When monoclinic Mg<sub>2</sub>CdZn<sub>3</sub>O<sub>6</sub> [Cm, no. 8] (-2.25% [001] uniaxial strain, lateral dimensions fixed) is calculated with DFT (r2SCAN), the total energy per atom referenced to zero strain is 3.640 meV/atom and the axial stress under uniaxial loading (tensile positive) is -4.173 GPa.
When a two-dimensional crystal of Sb<sub>4</sub>Se<sub>3</sub>Te<sub>3</sub> (uniaxial ε = +1.5% along the shortest lattice translation) is calculated with DFT (PBE), the total energy per atom referenced to zero strain is 1.256 meV/atom and the 2D uniaxial stress σ (positive in tension) is 0.888 N/m.
We ran SevenNet-0 (machine-learned potential) on cubic BaSrRu<sub>2</sub>O<sub>6</sub> [Fm-3m, no. 225] ((111) plane strained biaxially by -1.5%, remaining dimensions unchanged) and found that its total energy per atom referenced to zero strain is 6.226 meV/atom and its average in-plane stress (tensile positive) is -5.292 GPa.
When orthorhombic HZO [Pmmn, no. 59] (+0.75% (001) biaxial strain) is calculated with DFT (PBEsol), the total energy per atom referenced to zero strain is 2.038 meV/atom and the average in-plane stress (tensile positive) is 4.338 GPa.
We ran GFN1-xTB (tight binding) on monoclinic Ge<sub>4</sub>Si [C2/m, no. 12] (-1.6% (100) biaxial strain) and found that its total energy per atom referenced to zero strain is 5.339 meV/atom and its average in-plane stress (tensile positive) is -2.248 GPa.
When rhombohedral Al4C3 [R-3m] (+0.8% biaxial strain in the (0001) plane) is calculated with PET-OMat-S (machine-learned potential), the total energy per atom referenced to zero strain is 1.859 meV/atom and the average in-plane stress (tensile positive) is 3.163 GPa.
We ran DFT (PBEsol) on HfZrNb2O8 [Pmm2] (-1% biaxial strain in the (001) plane) and found that its total energy per atom referenced to zero strain is 3.908 meV/atom and its average in-plane stress (tensile positive) is -5.681 GPa.
We ran DFT (PBE) on tetragonal Ba<sub>2</sub>NbSnO<sub>6</sub> [P4/mmm, no. 123] (+1.5% (001) biaxial strain) (remark: doubtful) and found that its total energy per atom referenced to zero strain is 5.448 meV/atom.